Calculations on trigonal Mo3TiSe2Te6 (P3m1) with r²SCAN+rVV10 yield a density of states within about 0.4 eV of the Fermi energy of 0.236 states/eV per atom.

Calculations on Ca3RuO6 (C2/m) with HSE yield a net magnetization of 0.20 μ_B/atom.

Calculations on monoclinic Sc2Ca2O5 (C2/m) with MACE-MPA-0 (machine-learned potential) (remark: without LO-TO splitting) yield a highest optical phonon frequency at Γ of 553 cm⁻¹.

With r²SCAN, we obtain for Mg2CdZnS4 (P3m1) (P3m1 order with 10% unlike pairs) a ΔH_f of -1.26 eV/atom.

Calculations on monoclinic InLuCl2Br4 (C2) (fixed YLuCl2Br4 cell) with HSE06+BSE (remark: doubtful) yield a lowest direct exciton binding energy of 1.253 eV, a spectral position of the lowest-energy bright exciton of 2.836 eV and a n(589 nm) with excitonic effects of 2.013.

Calculations on monoclinic Al3B2As4Sb (Cm) with PET-MAD-S 1.6 (machine-learned potential) yield a cell volume per atom of 20.0 Å3/atom.

Calculations on tetragonal Fe2Ba2OSe2Cl2 (I4/mmm) with DFT-LDA (remark: doubtful: it includes the strain energy of another functional's geometry) yield a ΔH_f of -1.45 eV/atom.

With GGA-PBEsol, we obtain for trigonal SnY3Mg2 (P-3m1) ((0001) biaxial strain, ε = -2.4%) a cell volume per atom of 24.7 Å3/atom.

Calculations on Rb2TiClBr5 (I4mm) with GGA-PBEsol yield an incompressibility of 13 GPa.

Calculations on orthorhombic InBiCa2S5 (Cmc21) with HSE yield a longest S–neighbour distance in the first coordination sphere of 3.424 angstrom.

Calculations on Sr3Lu2O5Te (P4/mmm) (on the lattice of Sr3Sc2O5Te) with HSE yield a mean nearest-neighbour distance of 2.358 angstrom and an avg. NN distance at the Lu site (5 neighbors) of 2.086 angstrom.

With GGA-PBEsol, we obtain for monoclinic Ni3Ir7 (C2/m) ((001) biaxial strain, ε = +0.75%) a unit-cell edge length a of 13.62 angstrom, a length of lattice vector b of 3.778 angstrom, a unit-cell parameter c of 5.269 angstrom, a theoretical density of 19.08 g/cm3, a mean nearest-neighbour distance of 2.609 angstrom and a minimum distance from Ir to its nearest neighbors of 2.597 angstrom.

With PET-OMat-S (machine-learned potential), we obtain for murdochite-type MnMg6O8 (+0.5% strain applied along the [001] axis) a strain energy per atom of 0.158 meV/atom and a uniaxial tensile stress (negative in compression) of 0.991 GPa.

Calculations on tetragonal CuPt2Ta (P4/mmm) with GGA-PBEsol yield a density of states within about 0.2 eV of the Fermi energy of 0.555 states/eV per atom and a Fermi-surface average of v_F of 5.246 10⁵ m/s.

With GGA-PBEsol, we obtain for tetragonal CrKCs2BrCl5 (I4mm) a net magnetization of 0.30 μ_B/atom.

With GGA-PBEsol, we obtain for cubic SnCoPtMn (F-43m) (P = 4 GPa) a cell volume per atom of 14.4 Å3/atom.

Calculations on trigonal HgTlSbBr6 (P312) with vdW-DF3-opt2 yield a ΔH_f of -0.82 eV/atom.

In the lab, NiCoFeMn (Fm-3m) shows a Poisson's ratio of 0.22 (polycrystal). With MEAM (force field), we obtain for tetragonal NiCoFeMn (I-4m2) an elastic constant C44 of 84.08 GPa, a Poisson's ratio (Voigt–Reuss–Hill average) of 0.340, a v_L (polycrystal) of 5.772 km/s, a transverse elastic wave velocity in the polycrystal of 2.841 km/s and a Debye temperature from elastic wave velocities of 420.4 K.

Calculations on orthorhombic CuV5C2 (Immm) with PET-MAD-S 1.6 (machine-learned potential) yield a cell volume per atom of 11.1 Å3/atom.

Calculations on tetragonal Nb2GeAs3 (P-4m2) with GGA-PBEsol yield an elastic constant C33 of 300.3 GPa, an elastic constant C44 of 75.07 GPa, a Poisson's ratio (Voigt–Reuss–Hill average) of 0.279, a v_L (polycrystal) of 5.639 km/s, a transverse elastic wave velocity in the polycrystal of 3.122 km/s and a Debye temperature from elastic wave velocities of 403.0 K.

With BLYP, we obtain for PtCuAl6 (P4/mmm) (remark: doubtful: it includes the strain energy of another functional's geometry) a ΔH_f of -0.27 eV/atom.

Calculations on Cd3HgTe4 (Amm2) with MS1 (remark: doubtful: it includes the strain energy of another functional's geometry) yield an energy per atom referenced to the I-42m atomic arrangement of -0.631 meV/atom.

Calculations on La2YScGa4 (P4/mmm) with PET-OMAD-S (machine-learned potential) (remark: without LO-TO splitting) yield a highest optical phonon frequency at Γ of 205 cm⁻¹.

With HSE, we obtain for hexagonal SnIrZr (P-62m) a computed VBM–CBM gap of 0.00 eV.

With HSE, we obtain for trigonal ReCs2F6 (P-3m1) ((0001) biaxial strain, ε = -0.75%) a net magnetization of 0.33 μ_B/atom.

Calculations on monoclinic CrNiF5 (C2/c) with PBEsol+DMFT yield a largest local d moment surviving at long times in the paramagnet of 2.938 μ_B and a largest instantaneous d-shell magnetic moment of 3.023 μ_B.

With r²SCAN+rVV10, we obtain for monoclinic CoSbSe4 (C2/m) (remark: doubtful: it includes the strain energy of another functional's geometry) a ΔH_f of -0.24 eV/atom.

With GGA-PBEsol, we obtain for ZrGeSiN4 (Imma) a computed VBM–CBM gap of 0.33 eV.

Calculations on BaCuMnS3 (P21/m) with r²SCAN yield a density of states within about 0.4 eV of the Fermi energy of 0.283 states/eV per atom, a spin polarisation near the Fermi level of 89.52 % and a maximum spin magnetic moment on a single atom of 3.750 μ_B.

Calculations on CrAs2Se6 (R3) (+2.4% biaxial strain in the (0001) plane, other dimensions held) with HSE yield a computed VBM–CBM gap of 0.00 eV.

With mBJ, we obtain for rhombohedral TaLi7O6 (R3) (remark: doubtful) an effective mass of electrons of 4.65 m₀.

With GGA-PBEsol, we obtain for orthorhombic PbSn3Zn6Sr3Ge2 (Fmm2) a ΔH_f of -0.32 eV/atom.